Simulation summary

Task: estimate the DFT (r2SCAN) result for La2Au7Zn12 (P-3).
Answer: field gradient Vzz (La) -9.17 ×10²¹ V/m², field gradient's asymmetry (La) 0.00, quadrupole coupling size (La) 45.7 MHz and highest NQR line (La) 9.78 MHz